DFT results

Compound & Space group & System & Theory & Remark & Result \\
\hline
Bi2S3 (bismuth sulfide) & - & free-standing 2D crystal & GGA-PBEsol & - & average nearest-neighbor distance 2.765 angstrom; z_max − z_min of the atomic positions 6.594 angstrom; a-axis length 3.987 angstrom; average distance from the S site to its first coordination shell 2.836 angstrom \\
WMoS2Se2 & P-6m2 & - & r2SCAN+D3(BJ)-ATM & - & hole effective mass (harmonic mean over directions) 0.783 m_e; G_H 37.09 GPa; Young's modulus (Voigt–Reuss–Hill average) 90.02 GPa; single-crystal elastic constant C11 217.2 GPa; single-crystal elastic constant C12 51.26 GPa \\
ordered Mg0.6Zn0.4O & R-3m & under uniaxial strain of -3% in the [1-100] direction, other dimensions fixed & SevenNet-l3i5 (machine-learned potential) & - & strain energy per atom 7.861 meV atom⁻¹; σ (uniaxial, tension positive) -8.741 GPa \\
ordered PtGe0.5Si0.5 & P21 & - & r²SCAN & doubtful: it includes the strain energy of another functional's geometry & ΔE_f -0.40 eV/atom \\
Ga3PAs2 & P63mc & - & GGA-PBEsol & - & a-axis length 3.935 angstrom; c 19.48 angstrom; density ρ 4.959 g/cm3; average nearest-neighbor distance 2.401 angstrom \\
SiZr2TiO8 & Pmm2 & - & HSE & - & computed bandgap 3.85 eV \\
HfTiO4 & C2/m & +1% biaxial strain in the (010) plane & PET-OMat-S (machine-learned potential) & - & strain energy per atom 2.638 meV atom⁻¹; average in-plane stress (tensile positive) 3.181 GPa \\
P (phosphorus) & - & free-standing 2D crystal & vdW-DF-cx & - & computed E_g^dir 0.769 eV \\